clean Cu(111), H2 adsorbed on a full inhibitor layer of HCOOH (bound by HCOOH → CHO2* + ½ H2; 6.7 per nm²), 1.48 nm² cell
functional: r2SCAN+rVV10
remark: this method missed its lab check on layers' densities and losses
E_ads of the molecule (negative = bound): -0.10 eV

SiOCH model surface of methylated a-SiO2 (2.8 Si-CH3/nm², 1.4 OH/nm²), (tert-butyl)(dimethylamino)dimethylsilane adsorbed, 1.45 nm² cell
functional: r2SCAN+rVV10
remark: not checked against measurements; one patch of a glass that a learned potential made; the slab may have a lower form
E_ads of the molecule (negative = bound): -0.86 eV

amorphous Si3N4 surface with 4.3 NH2 nm⁻² and 4.3 NH nm⁻², tricarbonyl(trimethylenemethane)ruthenium adsorbed on a full inhibitor layer of butanal (bound by butanal → C4H8O*; 0.9 per nm²), 1.16 nm² cell
functional: optB88-vdW//r2SCAN+rVV10
remark: not checked against measurements; one patch of a glass that a learned potential made; the slab has a lower form
E_ads of the molecule (negative = bound): -0.91 eV

clean Ru(0001), (cyclopentadienyl)tris(dimethylamido)hafnium adsorbed on a full inhibitor layer of N,N-dimethylaniline (bound by PhNMe2 → C8H10N* + ½ H2; 1.9 per nm²), less one molecule per cell,, 1.57 nm² cell
functional: optB88-vdW//r2SCAN+rVV10
remark: not checked against measurements
E_ads of the molecule (negative = bound): -1.43 eV

amorphous Al2O3 with 7.2 OH/nm², MoOF4 adsorbed on a full inhibitor layer of (dimethylamino)trimethylsilane (bound by SiMe3(NMe2) + H* → SiC3H9* + C2H7N; 2.7 per nm²), less one molecule per cell,, 1.11 nm² cell
functional: r2SCAN+rVV10
remark: not checked against measurements; one patch of a glass that a learned potential made; the slab has a lower form
E_ads of the molecule (negative = bound): -1.48 eV

amorphous HfO2 with 6.7 OH/nm², tetrakis(dimethylamido)hafnium adsorbed on a full inhibitor layer of (dimethylamino)trimethylsilane (bound by SiMe3(NMe2) + H* → SiC3H9* + C2H7N; 2.5 per nm²), 1.19 nm² cell
functional: ωB97M-V//r2SCAN+rVV10
remark: not checked against measurements; one patch of a glass that a learned potential made
E_ads of the molecule (negative = bound): -1.10 eV

hydroxylated m-ZrO2(-111) with 4.5 bridging OH/nm², tetrakis(dimethylamido)zirconium adsorbed, 1.33 nm² cell
functional: ωB97M-V//r2SCAN+rVV10
remark: not checked against measurements; includes a rearrangement of the surface
E_ads of the molecule (negative = bound): -3.32 eV

amorphous Ta2O5 with 4.7 OH per nm², HfCl4 adsorbed on a full inhibitor layer of trimethoxy(propyl)silane (bound by Si(nPr)(OMe)3 + H* → SiC5H13O2* + CH4O; 1.6 per nm²), 1.27 nm² cell
functional: rev-vdW-DF2//r2SCAN+rVV10
remark: not checked against measurements; one patch of a glass that a learned potential made; the slab has a lower form
E_ads of the molecule (negative = bound): -1.26 eV

pristine (100) surface of TiN, tricarbonyl(cycloheptatriene)molybdenum adsorbed on a full inhibitor layer of acetic acid (bound by AcOH → C2H3O2* + ½ H2; 5.6 per nm²), less one molecule per cell,, 1.78 nm² cell
functional: optB88-vdW//r2SCAN+rVV10
remark: not checked against measurements
E_ads of the molecule (negative = bound): -1.25 eV

clean Mo(110), Mo(CO)6 adsorbed on a full inhibitor layer of benzenethiol (bound by PhSH → C6H5* + S* + ½ H2; 2.0 per nm²), 1.54 nm² cell
functional: rev-vdW-DF2//r2SCAN+rVV10
remark: not checked against measurements
E_ads of the molecule (negative = bound): -0.41 eV

bare W(110), tetrakis(dimethylamido)hafnium adsorbed on a full inhibitor layer of thiophene (bound by thiophene → C4H4S*; 2.7 per nm²), less one molecule per cell,, 1.48 nm² cell
functional: r2SCAN+rVV10
remark: not checked against measurements
E_ads of the molecule (negative = bound): -1.13 eV

OH-covered Cu2O(100) (5.6 bridging OH per nm²), a model for native Cu oxide, bis(ethylcyclopentadienyl)ruthenium adsorbed on a full inhibitor layer of (dimethylamino)trimethylsilane (bound by SiMe3(NMe2) + H* → SiC3H9* + C2H7N; 2.8 per nm²), 1.43 nm² cell
functional: r2SCAN+rVV10
remark: not checked against measurements
E_ads of the molecule (negative = bound): -0.68 eV